Computed values

* Li7Pb2 (space group P-3m1): r2SCAN, from the optical spectrum plasma frequency of the conduction electrons 3.76 eV
* Ba7Bi8O24 (space group R32): r2SCAN+rVV10 heat of formation -1.9 eV/atom
* calcium titanium oxide (CaTiO3) (space group R3c): r2SCAN meta-GGA density ρ 3.98 g/cm³, decomposition energy (negative if stable) 10 meV per atom, cohesive energy of the solid 6.50 eV/atom [experiment: CaTiO3 (perovskite, Pnma): density 4.03 g/cm³ (293 K)]
* V4N3 (space group I4/mmm): r2SCAN meta-GGA site magnetic moment (max.) 0.80 μ_B, μ_0M_s 0.00 T, spin polarization ratio at the Fermi energy (absolute value) 0.00 %
* TiNbO4 (space group P21212): r2SCAN+U (remark: the magnetic order is undecided) site magnetic moment (max.) 0.66 μ_B, μ_0M_s 0.00 T, lowest energy among non-FM spin configurations, referenced to FM -0.5 meV per magnetic atom
* Li3La6ZnIn3Se16 (space group R3c): r2SCANh heat of formation -1.7 eV/atom
* RuOsB2 (space group P-6m2): r2SCAN meta-GGA density ρ 12.75 g/cm³, decomposition energy (negative if stable) -1 meV per atom, cohesive energy of the solid 7.01 eV/atom, density of states at the Fermi energy 0.23 per eV per atom
* PtB (space group P63/mmc), (10-11) surface: r2SCAN meta-GGA specific surface energy 0.4 J/m2
* half-Heusler LiMgP (space group F-43m): DD-r2SCANH energy by which the lowest direct gap exceeds the band gap with the DD-r2SCANH functional 1.31 eV
* AgZn2AlSe4 (space group I-4), (121) surface: r2SCAN+rVV10 specific surface energy 0.6 J/m2
* Sc2N4S (space group Fd-3m): r2SCAN meta-GGA heat of formation -0.7 eV/atom
* MgPdSn (space group R-3m), (11-20) surface: r2SCAN meta-GGA specific surface energy 1.0 J/m2
* RbAg3Au2 (space group P6/mmm): r2SCAN meta-GGA line resistivity at 8 nm linewidth and 300 K (square cross-section, r2SCAN) 14.2 μΩ·cm
* Bi2Rh2O7 pyrochlore: SCAN (remark: the magnetic order is undecided) site magnetic moment (max.) 0.08 μ_B, μ_0M_s 0.04 T, spin polarization ratio at the Fermi energy (absolute value) 12 %, lowest energy among non-FM spin configurations, referenced to FM 2 meV per magnetic atom
* Sb2SeS2 (space group R-3m): r2SCAN+rVV10 density ρ 5.07 g/cm³, decomposition energy (negative if stable) 76 meV per atom, cohesive energy of the solid 3.12 eV/atom
* Pt2HfO6 (space group P42/mnm): r2SCAN, Reuss's bound at 300 K bulk modulus (Reuss bound) at 300 K calculated with r²SCAN 238.2 GPa
* Al2H3F3 (space group R32): r2SCAN meta-GGA bulk modulus K 41 GPa
* PbCm2S4 (space group I-42d): HSE06 hybrid DFT site magnetic moment (max.) 6.76 μ_B, μ_0M_s 0.00 T, lowest energy among non-FM spin configurations, referenced to FM -6 meV per magnetic atom
* Sr3BN3 (space group P4/mmm), temperature: 300: r2SCAN meta-GGA maximum directional lattice thermal conductivity at 300 K from the Boltzmann transport equation with r2SCAN 5.53 W/mK, Tr(κL)/3 of the isotopically pure material at 300 K (BTE, r2SCAN functional) 4.81 W/mK, four-phonon contribution to the total scattering rate of heat-carrying phonons at 300 K (BTE, r2SCAN) 13.9 %, κ-weighted median phonon MFP (r2SCAN, BTE, 300 K) 16.0 nm, lattice thermal conductivity along the a axis at 300 K from the Boltzmann transport equation with r2SCAN 5.53 W/mK, phonon thermal conductivity along b at 300 K from r²SCAN Boltzmann transport calculations 5.53 W/mK
* LaAgCd10 (space group I41/amd): r2SCAN meta-GGA shear modulus G 29 GPa, elastic modulus 76 GPa
* ZnAlSbTe (space group R3m): derived from AMSET without the carriers' screening of phonons (r2SCAN's bands fitted to HSE06's, with spin-orbit coupling), and from the phonons' Boltzmann equation (r2SCAN+rVV10) peak p-type ZT at 900 K with the lattice thermal conductivity scaled from 300 K 0.37
* Ag2Br (space group Cmcm): rev-vdW-DF2 heat of formation -0.1 eV/atom
* RhPdIn2 (space group P4/mmm): r2SCAN+rVV10, with independent particles extinction coefficient k of the film at 193 nm 2.05, refractive index n of the film at 193 nm 2.11, layer thickness d (OD = 3, λ = 193 nm) 51 nm
* Pd5Te2 (space group C2/m): r2SCAN meta-GGA density ρ 10.67 g/cm³, decomposition energy (negative if stable) 32 meV per atom, cohesive energy of the solid 3.85 eV/atom, density of states at the Fermi energy 0.53 per eV per atom
* Li4SnC4 (space group P-3m1): r2SCAN meta-GGA atomic volume 15 Å³ per atom
* ScSe2 (space group C2/m): r2SCAN meta-GGA lattice thermal conductivity along the a axis at 300 K from the Boltzmann transport equation with r2SCAN 2.80 W/mK, phonon thermal conductivity along b at 300 K from r²SCAN Boltzmann transport calculations 7.65 W/mK, r2SCAN BTE lattice thermal conductivity along c at 300 K 6.70 W/mK, κ-weighted median phonon MFP (r2SCAN, BTE, 300 K) 30.1 nm, Tr(κL)/3 of the isotopically pure material at 300 K (BTE, r2SCAN functional) 5.86 W/mK, four-phonon contribution to the total scattering rate of heat-carrying phonons at 300 K (BTE, r2SCAN) 8.3 %
* LiAl3SnSb2 (space group Imm2): r2SCAN meta-GGA magnetic moment 0.0 μB/atom
* BaMg2Bi2 (space group P-3m1): r2SCAN+rVV10 theoretical smallest direct band-gap energy Eg,dir 1.11 eV
* ScHf3Be4Ge4 (space group P-3m1): GGA-PBEsol shear modulus G 106 GPa, elastic modulus 251 GPa
* KCoO2 (space group P4/nmm), temperature: 300: Boltzmann equation in PET-OMat, on a structure that the potential relaxed and DFT didn't wave-like tunneling fraction of κL at 300 K from the Boltzmann transport equation with a machine learning potential 3.00 %, four-phonon scattering rate normalized to the total rate for heat-carrying phonons at 300 K (BTE with MLP force constants) 15.0 %, phonon MFP at 50% of cumulative κL at 300 K from the Boltzmann transport equation with an MLIP 15.2 nm, lattice thermal conductivity along the a axis at 300 K from the Boltzmann transport equation with a machine learning interatomic potential 7.86 W/mK, lattice contribution to the thermal conductivity along b at 300 K (Boltzmann transport, ML interatomic potential) 7.86 W/mK, c-axis lattice thermal conductivity at 300 K from the Boltzmann transport equation with a machine-learned potential 3.81 W/mK
* CaAl2Si2-type BaCd2As2: perturbation theory (r2SCAN) ε∞ used in AMSET 11.7
* TiTaO3N (space group P21), (10-2) surface: r2SCAN meta-GGA specific surface energy 1.4 J/m2